| Compound | Space group | Method | Result |
|---|---|---|---|
| monoclinic ordered Hg$_{0.25}$Zn$_{0.75}$Se$_{0.25}$Te$_{0.5}$S$_{0.25}$ | Pm | PET-OMat-S (machine-learned potential) | transverse speed of sound in a polycrystal 1.941 km/s; elastic Debye temperature 214.9 K |
| trigonal La1 S3 Zn2 | P$\bar{3}$m1 | r²SCAN+SOC | formation energy -1.15 eV/atom |